Within HSE06 hybrid DFT, Au_Mg (4-fold site) in MgV2O4 (space group R3m, No. 160) (1-in-4 replacement) is found to have a density of states N(E) averaged over approximately EF ± 0.4 eV of 0.062 states/eV per atom, a spin polarization P close to the Fermi level of 100 %, a net spin magnetization integrated over the cell of 15 μB and a maximum site-projected spin moment of 1.680 μB.
Th2NAsO (space group P2/m, No. 10) was studied in DFT (PBEsol), where its reciprocal of the direction-averaged inverse hole effective mass equals 0.770 m_e, its isotropic shear modulus μ (Hill approximation) equals 73.50 GPa, its Hill Young's modulus EH equals 187.3 GPa, its Poisson's ratio from the Hill-averaged bulk and shear moduli equals 0.274, its vL (polycrystal) equals 4.923 km s⁻¹ and its S-wave velocity of the polycrystalline material equals 2.745 km s⁻¹.
Within r²SCAN-L, VWAl (space group P3m1, No. 156) (remark: doubtful: it includes the strain energy of another functional's geometry) is found to have an E_f of -0.17 eV/atom.
A (11-20)-oriented surface of Co2AgAl (space group P-6m2, No. 187) (film thickness 5.3 Å) was studied in DFT (PBEsol), where its surface formation energy equals 1.71 J/m2.
Sr3SnGe2F18 (space group Immm, No. 71) was studied in r2SCAN meta-GGA, where its average electron effective mass equals 0.78 m_e.
Within PET-OMat-S (machine-learned potential), Re_Y in Y2BiO2 (space group I4/mmm, No. 139) (1-in-10 replacement) is found to have a substitutional energy of 8.31 eV.
Within HSEsol, Ta8VN9 (space group R3m, No. 160) (pair in the close arrangement) (remark: doubtful: it includes the strain energy of another functional's geometry) is found to have a defect–defect interaction energy (negative if attractive) of 0.081 eV.
Within r2SCAN meta-GGA, Zr substituting for La (site 1 of 2) in La3Ru (space group Pnma) (4.17% Zr) is found to have a density of states N(E) averaged over approximately EF ± 0.4 eV of 1.107 states/eV per atom.
Within PBEsol+DMFT, Hf3ZrTi4Mn4Ru4 (space group P-43m, No. 215) is found to have a largest long-lived d-shell local moment in the paramagnetic state of 0.533 μB, a max. instantaneous d moment of 1.948 μB and a mass enhancement m*/m of 1.374.
Sn3Se2S4 (space group Cm, No. 8) was studied in r²SCAN+D3(BJ), where its average volume per atom equals 24.1 A^3/atom.
Neutral Ga_In (site 1 of 2) in In2GaAl3Sb6 (space group Pm, No. 6) (supercell of 24 atoms) was studied in r2SCAN meta-GGA, where its average outward movement of the atoms coordinating the defect site equals -0.114 angstrom and its largest host-atom relaxation distance equals 0.144 angstrom.
Within r²SCAN+rVV10, neutral Vac_P (site 3 of 6) in In6AlP6Sb (space group R3m, No. 160) (supercell of 42 atoms) (remark: doubtful) is found to have a net spin magnetization integrated over the cell of 0.085 μB and a maximum site-projected spin moment of 0.013 μB.
S_As (site 3 of 6) in In2GaAs3 (space group Pm, No. 6) (1-in-12 replacement) was studied in HSE06 hybrid DFT, where its theoretical largest Eg near the Fermi energy equals 0.253 eV and its theoretical energy separation between the highest filled and lowest empty states equals 0.000 eV.
Within PBEsol+D3, the (11-20) surface of HgSbP (space group P3m1) (7.7 Å film) (remark: doubtful: it includes the strain energy of another functional's geometry) is found to have a surface formation energy of 0.78 J/m2.
Within r2SCAN meta-GGA, Na substituting for Ag in Ti2Ag (space group I4/mmm) (1 in 9) is found to have a substitutional energy of 1.65 eV.
D019 Fe3Ga was studied in DFT-LDA, where its density of states N(E) averaged over approximately EF ± 0.4 eV equals 0.948 states/eV per atom, its spin polarization P close to the Fermi level equals -7.65 % and its maximum site-projected spin moment equals 2.123 μB. Experiment gives Fe3Ga (Fm-3m) an ordered moment of 2.18 μB (for Fe, 298 K, site D).
Neutral Pt_Ni (site 1 of 2) in PtNi6Ge (space group P-6m2, No. 187) (24-atom cell, chemical potentials of the pure elements) was studied in r2SCAN meta-GGA (remark: doubtful: it includes the strain energy of another functional's geometry), where its E_f equals 0.25 eV.
Within HSE06 hybrid DFT, a (1 0 0)-oriented surface of Na2SrCoO4 (space group I-4, No. 82) (film thickness 5.7 Å) is found to have a magnetization M of 0.38 μB/atom.
A (0 0 1)-oriented surface of YSeO3F (space group P2_1/c, No. 14) (film thickness 3.5 Å) was studied in vdW-DF3-opt2, where its conduction band minimum below the vacuum level equals 2.74 eV.
Neutral Vac_Se (site 1 of 2) in Y4ZnSe3 (space group I4/mmm, No. 139) (supercell of 32 atoms) was studied in r2SCAN meta-GGA, where its average outward movement of the atoms coordinating the defect site equals -0.012 angstrom and its largest host-atom relaxation distance equals 0.082 angstrom.
An isolated sheet of Ti2TeSe6 was studied in HISS, where its conduction band minimum below the vacuum level equals 4.90 eV.
IrWO5 (space group Amm2, No. 38) was studied in HSEsol, where its density of states N(E) averaged over approximately EF ± 0.4 eV equals 0.193 states/eV per atom.
Neutral Vac_Cd (site 1 of 2) in Cd3S2Se (space group Immm, No. 71) (30-atom cell, chemical potentials of the pure elements) was studied in DFT (PBEsol), where its E_f equals 2.22 eV.
Within BEEF-vdW, neutral Vac_In (site 2 of 5) in In5GaAs2Sb4 (space group Pm, No. 6) (24-atom cell, chemical potentials of the pure elements) (remark: doubtful: it includes the strain energy of another functional's geometry) is found to have an E_f of -0.12 eV.